Within HSE06 on r2SCAN geometries, an O atom (bonded to 2 In and 1 Zn; 2.68 Å from the defect) at interstitial H (charge -1; as H on metal; nearest metals Zn at 1.6 Å, Zn at 1.7 Å, In at 3.2 Å, In at 3.2 Å and Ga at 3.3 Å) in amorphous InGaZnO₄ (remark: such values missed their lab check; a learned potential made the glass; usually not the lowest form at this charge) is found to have a ¹⁷O quadrupolar coupling constant C_Q of 5.17 MHz.